{"compound": "tetragonal Rb₂HfClBr₅", "space_group": "I4mm, #107", "method": "rev-vdW-DF2", "remark": "doubtful", "electron effective mass [m_e]": 1.26}
{"compound": "orthorhombic AgH₂OCl", "space_group": "Pmma, #51", "system": "(001) plane strained biaxially by +2%", "method": "DD-r2SCANH", "calculated band gap [eV]": 4.3}